With DFT-LDA, we obtain for a nanosheet of Ti$_{4}$S$_{4}$TeSe$_{3}$ (remark: doubtful) an electron affinity of 5.74 eV.

With PET-OMat-S (machine-learned potential), we obtain for a neutral missing Co atom (VCo) in FeCoNi (I4mm, tetragonal) (27-atom cell, from the pure elements) a formation energy of 1.59 eV.

Calculations on a C54 titanium digermanide(010) slab (6.4 Å film) with GGA-PBE yield a calculated band gap of 0.00 eV. When bulk TiGe2 (Fddd) is measured, the band gap is 0 eV (metallic, no gap).

With PBE+D3(BJ), we obtain for a GaAl$_{2}$PAs$_{2}$(010) slab (Imm2, orthorhombic) (12.0 Å film) a surface energy of 1.01 J/m².